Compound  Case  Theory  Remark  As 3d binding energy shift relative to defect-free bulk in the initial-state approximation (single atom 1.4 Å from the defect centre) [eV]  Initial-state chemical shift of the As 3d binding energy with respect to the defect-free host, averaged over 2 atoms located 2.9 Å from the center of the defect [eV]  Initial-state chemical shift of the As 3d binding energy with respect to the defect-free host, averaged over 2 atoms located 3.3 Å from the center of the defect [eV]  As 3d binding energy shift relative to defect-free bulk in the initial-state approximation (single atom 3.9 Å from the defect centre) [eV]  As 3d binding energy shift relative to defect-free bulk in the initial-state approximation (single atom 4.4 Å from the defect centre) [eV]
ZB gallium arsenide  Sn incorporated on the Ga sublattice neighboring B incorporated on the Ga sublattice, defect charge of +1  r2SCAN  such values missed their lab check; one k-point can split like atoms by about 0.3 eV  0.75  0.46  0.47  0.42  0.51